r2SCAN run on Ag4AlGa3Sr2 (space group #115) finished: interband imaginary permittivity ε″ at 0.5 eV = 89, interband imaginary permittivity ε″ at 0.75 eV = 38, interband imaginary permittivity ε″ at 1 eV = 27, interband imaginary permittivity ε″ at 1.25 eV = 22, interband imaginary permittivity ε″ at 1.5 eV = 24, interband imaginary permittivity ε″ at 2 eV = 12
r2SCAN run on SrYPd2 (space group P4/mmm) finished: orbital-resolved DOS at E_F for Sr 4d (eV⁻¹ per Sr atom) = 0.56, orbital-resolved DOS at E_F for Y 4d (eV⁻¹ per Y atom) = 0.83, orbital-resolved DOS at E_F for Pd 4d (eV⁻¹ per Pd atom) = 0.12
r2SCAN run on Ca4N4Se (space group #62) finished: ω_p = 1.52 eV, root-mean-square Fermi velocity = 2.08 ×10⁵ m/s, figure of merit ρ_0λ = 46.7 ×10⁻¹⁶ Ω m², minimum unscreened plasma frequency = 1.45 eV, largest principal value of ω_p = 1.59 eV, ρ_0λ along the best axis = 43.7 ×10⁻¹⁶ Ω m²
r2SCAN run on HfNiZr (space group #69) finished: absorption cross section per unit volume of a small sphere in water from 400 to 700 nm = 16 μm²/μm³, absorption cross section per unit volume of a small sphere in water from 700 to 1350 nm = 3.6 μm²/μm³
r2SCAN run on BaPd2Si (space group #62) finished: mean net atomic charge of Ba from Bader analysis = 1.30 e, mean net atomic charge of Pd from Bader analysis = -0.91 e, mean net atomic charge of Si from Bader analysis = 0.52 e
r2SCAN run on BO2TeY (space group #36) finished: mean net atomic charge of Y from Bader analysis = 2.08 e, mean net atomic charge of B from Bader analysis = 2.43 e, mean net atomic charge of O from Bader analysis = -1.61 e, mean net atomic charge of Te from Bader analysis = -1.28 e
r2SCAN run on Ti5Co4Au (space group P4/mmm) finished: magnetic moment = 0.45 μB per atom
r2SCAN+rVV10 run on CaCs2InSb2 (space group #72) finished: N(E_F) = 0.23 per eV per atom
r2SCAN run on Ga3In2Zn2 (space group #12) finished: R(450 nm) = 89 %, R(550 nm) = 88 %, R(633 nm) = 88 %, R(650 nm) = 87 %
r2SCAN run on LiY4BiS8 (space group R3m) finished: E_g (r2SCAN, no SOC) = 2.34 eV
r2SCAN run on MgIr4Ga3 (space group R-3m) finished: interband imaginary permittivity ε″ at 0.5 eV = 22, interband imaginary permittivity ε″ at 0.75 eV = 19, interband imaginary permittivity ε″ at 1 eV = 16, interband imaginary permittivity ε″ at 1.25 eV = 18, interband imaginary permittivity ε″ at 1.5 eV = 18, interband imaginary permittivity ε″ at 2 eV = 16
r2SCAN+U run on FeO6SrTe (space group #5) finished: second-order elastic constant C46 = -19.4 GPa
r2SCAN run on BaCdIO6 (space group #149) finished: first-neighbor distance r(I–O) = 1.88 Å, first-neighbor distance r(Cd–O) = 2.25 Å, first-neighbor distance r(Ba–O) = 2.70 Å
r2SCAN+rVV10 run on C12H14Cl4N2Pt (space group #2) finished: electron effective mass m* = 3.80 mₑ
r2SCAN run on Rh2CrGe (space group I4/mmm) finished: per-atom electron population of the occupied Ge(4p) states = 2.8, E_F-referenced center of mass of the occupied Ge 4p partial DOS = -4.57 eV
r2SCAN run on Zr6Fe5Co (space group Immm) finished: first-neighbor distance r(Zr–Fe) = 2.75 Å, first-neighbor distance r(Zr–Co) = 2.77 Å
r2SCAN run on CuGdRu (space group #74) finished: R(450 nm) = 56 %, R(550 nm) = 58 %, R(633 nm) = 60 %, R(650 nm) = 60 %
r2SCAN run on Na5O6Te (space group #12) finished: cell volume per atom = 12.4 Å³/atom
r2SCAN run on Ba3Ge2Mg (space group #72) finished: second-order elastic constant C44 = 13.5 GPa, second-order elastic constant C55 = 19.9 GPa, second-order elastic constant C66 = 20.4 GPa
r2SCAN run on NaPuO4 (space group P21/c) finished: m*_DOS (electrons) = 5.2 mₑ, effective conduction band density of states (300 K) = 3e+20 per cm³, ΔE to next CB (same spin) = 0.05 eV, effective mass of a hole (m*_h) = 9.8 mₑ, hole DOS effective mass = 12 mₑ, N_v at 300 K = 1.1e+21 per cm³
r2SCAN run on BaCu4Si2 (space group #140) finished: interband imaginary permittivity ε″ at 0.5 eV = 34, interband imaginary permittivity ε″ at 0.75 eV = 22, interband imaginary permittivity ε″ at 1 eV = 14, interband imaginary permittivity ε″ at 1.25 eV = 11, interband imaginary permittivity ε″ at 1.5 eV = 8.8, interband imaginary permittivity ε″ at 2 eV = 9.0
r2SCAN+rVV10 shifted to the HSE06 gap run on MgGa2SnAs4 (space group I-42m) finished: ordinary refractive index at 589 nm = 3.82, n (E ∥ c, λ = 589 nm) = 3.88
r2SCAN run on AlCCrFe2 (space group #123) finished: interband imaginary permittivity ε″ at 0.5 eV = 40, interband imaginary permittivity ε″ at 0.75 eV = 37, interband imaginary permittivity ε″ at 1 eV = 26, interband imaginary permittivity ε″ at 1.25 eV = 24, interband imaginary permittivity ε″ at 1.5 eV = 21, interband imaginary permittivity ε″ at 2 eV = 17
r2SCAN+U run on FeLi2O6Te (space group #1) finished: m*_DOS (electrons) = 7.4 mₑ, effective conduction band density of states (300 K) = 5.1e+20 per cm³, ΔE to next CB (same spin) = 1.66 eV, effective mass of a hole (m*_h) = 7.5 mₑ, hole DOS effective mass = 11 mₑ, N_v at 300 K = 8.7e+20 per cm³